Crystal; System; Theory; Remark; Result
clean Si(100)-p(2×2) surface with asymmetric dimers; S atom (bonded to 2 C) of intact adsorbed thiophene, adsorbate coverage of 0.85 per nm²; r2SCAN+rVV10; -; "S-C bond distance 1.83 Å; Δz above the uppermost heavy atom of the adsorbate-free surface 2.4 Å"
hydroxylated monoclinic HfO2(-111) surface (2.3 terminal OH/nm², 2.3 bridging OH/nm²); "S atom (in C2H5S; bonded to C, and to 2 Hf of the surface) of the adsorbed product of the step OH* + EtSH → SEt* + H2O, adsorbate coverage of 0.76 per nm²"; r2SCAN+rVV10; the product may have lower forms; "S-C bond distance 1.83 Å; shortest S–Hf bond length to the surface 2.64 Å; distance from S to the farthest surface Hf atom bonded to it 2.77 Å; Δz above the uppermost heavy atom of the adsorbate-free surface 0.3 Å"
clean β-Ga2O3(010) surface; "S atom (in C2H5S; bonded to C, and to 2 Ga of the surface) of reacted EtSH (split into C2H5S (on Ga) and H (on O)), adsorbate coverage of 0.73 per nm²"; r2SCAN+rVV10; "the surface is metastable, as it has a lower form; other products may be lower"; "S-C bond distance 1.84 Å; shortest S–Ga bond length to the surface 2.33 Å; distance from S to the farthest surface Ga atom bonded to it 2.38 Å; Δz above the uppermost heavy atom of the adsorbate-free surface 1.6 Å"
clean Rh(111); "S atom (in C4H4S; bonded to C, and to 2 Rh of the surface) of reacted thiophene (rearranged), adsorbate coverage of 1.01 per nm²"; r2SCAN+rVV10; other products may be lower; "S-C bond distance 1.80 Å; shortest S–Rh bond length to the surface 2.25 Å; distance from S to the farthest surface Rh atom bonded to it 2.29 Å; Δz above the uppermost heavy atom of the adsorbate-free surface 2.0 Å"